DFT results

Q: What does PBEsol on HSE06 geometries give for the Zn–vacancy complex (ZnSi–VSi) in silicon-I (charge -2, spin 1, about C3v symmetry, nucleus: Si with 3 Si at 2.37 Å, with the most spin, mean of 3 alike)?
A: The net spin on the atom (in its Voronoi cell) is 0.256 electrons.